{"compound": "La4As3Se", "space_group": "I4/mmm", "method": "r2SCAN+rVV10", "R(450 nm) [%]": 30, "R(550 nm) [%]": 31, "R(633 nm) [%]": 31, "R(650 nm) [%]": 31}
{"compound": "SrLa2Mg", "space_group": "P4mm, No. 99", "method": "r²SCAN", "R(450 nm) [%]": 63, "R(550 nm) [%]": 64, "R(633 nm) [%]": 65, "R(650 nm) [%]": 65}